{"compound": "elementary step Ir(cyclo[C(CH2)CHCHCHCH])(COD)* → Ir(COD)* + cyclo[C(CH2)CHCHCHCH]* over Ir(100)", "system": "cod: 1,5-cyclooctadiene", "method": "harmonic transition-state theory on RPBE//rev-vdW-DF2", "log10 of the backward rate constant in site⁻¹ s⁻¹ at 300 °C and unit coverages": -3.2}
{"compound": "Si2H6(ads) → SiH3SiH2(ads) + H(ads) on Si-terminated tetragonal MoSi2(112), C6H6-precovered at 1.8 nm⁻²", "system": "1.65 nm² cell", "method": "harmonic transition-state theory on rev-vdW-DF2", "remark": "this method missed its lab check on clean surfaces' barriers; an adsorbed state may be short-lived; DFT didn't follow the whole path", "log10 of the backward rate constant in site⁻¹ s⁻¹ at 300 °C and unit coverages": 3.4}
{"compound": "reaction Rh(MeCp)(chd)* + O* → Rh(cyclo[CH2CHCHCHCHCH])(MeCp)* + OH* on Rh(111)", "system": "chd: 1,3-cyclohexadiene", "method": "harmonic transition-state theory on RPBE//rev-vdW-DF2", "remark": "an adsorbate's ring lies on the surface, and has nearly left its metal", "log10 of the backward rate constant in site⁻¹ s⁻¹ at 300 °C and unit coverages": -1.7}
{"compound": "the reaction BBr3* → BBr2* + Br* on Mo(111)", "method": "harmonic transition-state theory on r²SCAN+rVV10//rev-vdW-DF2", "remark": "the same calculation in rev-vdW-DF2 missed its lab check on barriers", "log10 of the backward rate constant in site⁻¹ s⁻¹ at 300 °C and unit coverages": 4.6}